Simulation summary

Yb-doped m-Hf0.5Zr0.5O2 (P21/c), 12.5 cat% Yb, with 3.12% compensating O vacancies, zero external stress, random alloy modelled by one Hf14Zr14Yb4O62 SQS by r2SCAN+rVV10 => mean Bader charge of Yb 2.21 e, mean Bader charge of Hf 2.71 e, mean Bader charge of Zr 2.68 e, mean Bader charge of O -1.36 e
polar orthorhombic (Pca21) ZrO2 with Yb on 18.8% of the cation sites and compensating vacancies on 4.69% of the O sites, stress-free, one quasi-random Zr26Yb6O61 cell by r2SCAN+rVV10 (remark: the polar phase is strongly distorted) => mean Bader charge of Yb 2.22 e, mean Bader charge of Zr 2.68 e, mean Bader charge of O -1.36 e
P42/nmc-phase ZrO2 whose cation sites are 6.25% Yb and whose O sites are 1.56% vacant, the vacancies compensating the dopant, zero external stress, random alloy modelled by one Zr30Yb2O63 SQS by r2SCAN+rVV10 => mean Bader charge of Yb 2.24 e, mean Bader charge of Zr 2.70 e, mean Bader charge of O -1.35 e
P42/nmc-phase ZrO2 whose cation sites are 12.5% Yb and whose O sites are 3.12% vacant, the vacancies compensating the dopant, zero external stress, random alloy modelled by one Zr28Yb4O62 SQS by r2SCAN+rVV10 => mean Bader charge of Yb 2.24 e, mean Bader charge of Zr 2.69 e, mean Bader charge of O -1.36 e